DFT results

| compound | case | theory | remark | minimum nonbonded I(ads)···H(surf) distance [Å] | largest change in d(I–C) from the free to the adsorbed molecule [Å] | largest change in d(C–H) from the free to the adsorbed molecule [Å] | largest C-C bond length change upon adsorption [Å] |
|---|---|---|---|---|---|---|---|
| EtI adsorbed on 4H-SiC(0001), with one OH on each top Si atom | adsorbed without dissociation, 1.02/nm² | r²SCAN+rVV10 | an idealized termination | 3.16 | 0.005 | 0.002 | 0.000 |